DFT results

| formula | space group | system | method | quadrupole coupling eQVzz/h of ²⁷Al [MHz] | net spin on the atom (in its Voronoi cell) [electrons] |
|---|---|---|---|---|---|
| w-AlN | - | pair made of Ca substituting for Al and Li substituting for Al, charge -2, spin 1/2, about Cs symmetry, nucleus: Al with 4 N at 1.83 to 1.90 Å, 1.83 Å from the atom with the most spin, mean of 2 alike | r²SCAN on HSE06 geometries | -4.24 | -0.002 |
| alpha-Al₂O₃ | R3̄c | pair made of Ga substituting for Al and Mg substituting for Al, charge 0, spin 1/2, about C1 symmetry, nucleus: Al with 6 O at 1.83 to 2.00 Å, 1.95 Å from the atom with the most spin | r²SCAN on HSE06 geometries | 3.58 | -0.005 |